Calculated properties

| formula | space group | system | method | result |
|---|---|---|---|---|
| HfAuMg2 | F-43m | - | vdW-DF3-opt2 | lowest optical phonon frequency at Γ (imaginary shown as negative) 86.84 cm-1 |
| InAlWO6 | P-31c | +2% biaxial strain in the (0001) plane | MACE-MPA-0 (machine-learned potential) | total energy per atom referenced to zero strain 9.471 meV per atom; mean in-plane stress (negative in compression) 6.470 GPa |